Simulation summary

r2SCAN meta-GGA gives ScZrTaOs₃ (P4mm) a magnetic moment per atom of 0.00 Bohr magnetons per atom.
r2SCAN meta-GGA gives BaEuFe₂O₅ (P4/mmm) a magnetic moment per atom of 0.00 Bohr magnetons per atom.
r2SCAN meta-GGA predicts that HfMoC₂ (P6₃/mmc) has a magnetic moment per atom of 0.00 Bohr magnetons per atom.
r2SCAN meta-GGA gives Fe₂Co₆H (Fm3̄m) a magnetic moment per atom of 1.78 Bohr magnetons per atom.
r2SCAN meta-GGA predicts that TaW4 (C2/m) has a magnetic moment per atom of 0.00 Bohr magnetons per atom.
r2SCAN meta-GGA gives Ni₃Be₂Zn₂ (I4/mmm) a magnetic moment per atom of 0.00 Bohr magnetons per atom.
r2SCAN meta-GGA predicts that WC-type ReC has a magnetic moment per atom of 0.00 Bohr magnetons per atom.
r2SCAN meta-GGA gives Ti₄V₅Mo₃B₈C₄ (Amm2) a magnetic moment per atom of 0.00 Bohr magnetons per atom.
r2SCAN meta-GGA predicts that CsMgNbO₄ (F4̄3m) has a magnetic moment per atom of 0.00 Bohr magnetons per atom.
r2SCAN meta-GGA gives TiTaV₃Al₂C₃ (R3m) a magnetic moment per atom of 0.00 Bohr magnetons per atom.
r2SCAN+rVV10 gives Zr₆CuSn₂ (I4/mcm) a magnetic moment per atom of 0.00 Bohr magnetons per atom.
r2SCAN meta-GGA predicts that Ta₃W₂SiB₂ (I4cm) has a magnetic moment per atom of 0.00 Bohr magnetons per atom.
r2SCAN meta-GGA predicts that TiRu6Si5 (Cmmm) has a magnetic moment per atom of 0.00 Bohr magnetons per atom.
r2SCAN meta-GGA predicts that Fe₅Co₄Al (P4/nmm) has a magnetic moment per atom of 2.02 Bohr magnetons per atom.
r2SCAN meta-GGA predicts that LiCa2YZr2Ti2O12 (P42) has a magnetic moment per atom of 0.00 Bohr magnetons per atom.
r2SCAN meta-GGA predicts that AlTaO4 (P2/c) has a magnetic moment per atom of 0.00 Bohr magnetons per atom.
r2SCAN meta-GGA predicts that Hf₃Ti₅C₄ (R3m) has a magnetic moment per atom of 0.00 Bohr magnetons per atom.
r2SCAN meta-GGA predicts that Na₇CuTe₂O₁₀ (P1̄) has a magnetic moment per atom of 0.00 Bohr magnetons per atom.
r2SCAN meta-GGA gives PbGe2O6 (P-31m) a magnetic moment per atom of 0.00 Bohr magnetons per atom.
r2SCAN+rVV10 predicts that Ba₅Sb₃Br (P6₃/mcm) has a magnetic moment per atom of 0.00 Bohr magnetons per atom.
r2SCAN meta-GGA predicts that SrCuAlSi₂S₇ (P3₁) has a magnetic moment per atom of 0.00 Bohr magnetons per atom.
r2SCAN meta-GGA predicts that ZrNi₂RuBe₂ (Cmmm) has a magnetic moment per atom of 0.00 Bohr magnetons per atom.
r2SCAN meta-GGA predicts that PbHf2O6 (P42/mnm) has a magnetic moment per atom of 0.00 Bohr magnetons per atom.
DFT (PBEsol) predicts that BiInHf₂O₈ (P2) has a magnetic moment per atom of 0.00 Bohr magnetons per atom.